Formula, Symmetry, System, Method, Remark, Substitution energy [eV]
V3Cr4 intermetallic, R-3, "Sn-for-vanadium substitution (Sn_{V}), 1-in-12 replacement", r2SCAN, -, 1.4
alpha-lithia, -, "Ge-for-O substitution (GeO), 1-in-16 replacement", HSE06, doubtful: it includes the strain energy of another functional's geometry, 10.5